First-principles data

According to r²SCAN+rVV10, InRhZrMg (space group F4̄3m, no. 216) has a hole mass (harmonic mean over directions) of 0.745 m_e.